First-principles data

1. cubic Y2O3 (Ia-3), interstitial H next to interstitial H, charge +1, spin 1/2, about C1 symmetry, nucleus: O with 4 Y at 2.21 to 2.33 Å, 2.55 Å from the atom with the most spin: HSE06 hybrid DFT (remark: this charge is never the stable one) p-projected spin magnetization within the atom's PAW sphere 0.044 electrons
2. rutile titanium dioxide, Ni_{Ti}, charge +2, spin 1, about Cs symmetry, nucleus: O with 3 Ti at 1.93 to 2.04 Å, 2.75 Å from the atom with the most spin: HSE06 hybrid DFT (remark: a lower, rearranged state exists; the ground state is unsure) p-projected spin magnetization within the atom's PAW sphere 0.042 electrons
3. m-hafnium oxide, Rh_{Hf}, charge +2, spin 3/2, about C1 symmetry, nucleus: O with 1 Rh at 1.85 Å and 2 Hf at 2.25 to 2.45 Å, 1.85 Å from the atom with the most spin: HSE06 hybrid DFT (remark: a lower, rearranged state exists) p-projected spin magnetization within the atom's PAW sphere 0.398 electrons
4. wurtzite AlN (P63mc), Ge on Al's site next to Ge on Al's site, charge +1, spin 1/2, about Cs symmetry, nucleus: N with 3 Al at 1.90 to 1.91 Å and 1 Ge at 1.94 Å, 1.94 Å from the atom with the most spin, mean of 2 alike: HSE06 hybrid DFT (remark: this charge is never the stable one) p-projected spin magnetization within the atom's PAW sphere 0.036 electrons
5. beta-gallium oxide (C2/m, no. 12), (Zn_{Ga} + Fe_{Ga}) complex, charge +1, spin 3/2, on the Ga site with 4 O at a mean 1.84 Å and the Ga site with 6 O at a mean 2.00 Å, about C1 symmetry, nucleus: O with 1 Fe at 1.86 Å and 2 Ga at 1.89 Å, 1.86 Å from the atom with the most spin: HSE06 hybrid DFT (remark: the ground state is unsure) p-projected spin magnetization within the atom's PAW sphere 0.018 electrons
6. BN (F-43m), Cu on B's site, charge +1, spin 3/2, about Td symmetry, nucleus: N with 3 B at 1.54 Å and 1 Cu at 1.80 Å, 1.8 Å from the atom with the most spin, mean of 4 alike: HSE06 hybrid DFT p-projected spin magnetization within the atom's PAW sphere 0.295 electrons
7. alpha-gallium nitride, Au_{i}, charge 0, spin 1/2, about C1 symmetry, nucleus: N with 4 Ga at 1.91 to 1.97 Å, 1.91 Å from the atom with the most spin: HSE06 hybrid DFT p-projected spin magnetization within the atom's PAW sphere 0.056 electrons
8. hafnon (hafnium silicate), (P_{Si} + N_{O}) complex, charge +1, spin 1/2, about Cs symmetry, nucleus: N with 1 P at 1.63 Å and 2 Hf at 2.24 to 2.32 Å, part of the defect and with the most spin: HSE06 hybrid DFT p-projected spin magnetization within the atom's PAW sphere 0.532 electrons
9. monoclinic zirconia (P21/c, no. 14), (Si_{Zr} + Hf_{Zr}) complex, charge -1, spin 1/2, about C1 symmetry, nucleus: O with 3 Zr at 2.08 to 2.14 Å, 2.84 Å from the atom with the most spin: HSE06 hybrid DFT p-projected spin magnetization within the atom's PAW sphere 0.017 electrons
10. sinoite (disilicon dinitride oxide), Ni_{Si}, charge -1, spin 3/2, about C1 symmetry, nucleus: N with 2 Si at 1.68 Å and 1 Ni at 1.87 Å, 1.87 Å from the atom with the most spin: HSE06 hybrid DFT p-projected spin magnetization within the atom's PAW sphere 0.127 electrons
11. α-alumina (R-3c, no. 167), Ni_{i}, charge -1, spin 1/2, about C1 symmetry, nucleus: O with 4 Al at 1.79 to 2.15 Å, 2.72 Å from the atom with the most spin: HSE06 hybrid DFT (remark: this charge is never the stable one) p-projected spin magnetization within the atom's PAW sphere 0.015 electrons
12. A-type lanthanum oxide, (Ge_{La} + Ge_{La}) complex, charge +1, spin 1/2, about C1 symmetry, nucleus: O with 5 La at 2.42 to 2.82 Å, 3.31 Å from the atom with the most spin, mean of 2 alike: HSE06 hybrid DFT (remark: this charge is never the stable one) p-projected spin magnetization within the atom's PAW sphere 0.019 electrons
13. quartz (silica) (P3221, no. 154), (Hf_{Si} + F_{O}) complex, charge 0, spin 1/2, about C1 symmetry, nucleus: O with 1 Si at 1.60 Å and 1 Hf at 1.92 Å, 3.55 Å from the atom with the most spin: HSE06 hybrid DFT (remark: this charge is never the stable one) p-projected spin magnetization within the atom's PAW sphere 0.006 electrons
14. alpha-quartz germanium dioxide (P3121, no. 152), (Hf_{Ge} + Al_{Ge}) complex, charge 0, spin 1/2, about C1 symmetry, nucleus: O with 1 Al at 1.81 Å and 1 Hf at 2.03 Å, with the most spin: HSE06 hybrid DFT (remark: HSE06, which gave the structure, may spread the hole too far) p-projected spin magnetization within the atom's PAW sphere 0.563 electrons
15. bixbyite indium oxide, Co_{In}, charge -1, spin 3/2, on the In site with 6 O at a mean 2.19 Å, about C2 symmetry, nucleus: O with 3 In at 2.11 to 2.16 Å and 1 Co at 2.24 Å, 2.24 Å from the atom with the most spin, mean of 2 alike: HSE06 hybrid DFT p-projected spin magnetization within the atom's PAW sphere 0.025 electrons
16. ordered Hf0.5Zr0.5O2 (Pc, no. 7), Ag_{Hf}, polar orthorhombic phase, Hf and Zr in alternate (001) planes, charge 0, spin 1/2, about C1 symmetry, nucleus: O with 2 Hf at 2.10 to 2.14 Å, 1 Zr at 2.19 Å and 1 O at 2.20 Å, 2.2 Å from the atom with the most spin: HSE06 hybrid DFT p-projected spin magnetization within the atom's PAW sphere 0.300 electrons
17. magnesium oxide (Fm-3m, no. 225), (Li_{Mg} + B_{Mg}) complex, charge -1, spin 1/2, about Cs symmetry, nucleus: O with 6 Mg at 2.04 to 2.12 Å, 4.16 Å from the atom with the most spin, mean of 2 alike: HSE06 hybrid DFT p-projected spin magnetization within the atom's PAW sphere 0.001 electrons
18. beta-Si3N4 (P63/m), Ir on Si's site, charge -1, spin 1, about Cs symmetry, nucleus: N with 2 Si at 1.66 Å and 1 Ir at 2.03 Å, 2.03 Å from the atom with the most spin, mean of 2 alike: HSE06 hybrid DFT (remark: the ground state is unsure) p-projected spin magnetization within the atom's PAW sphere 0.073 electrons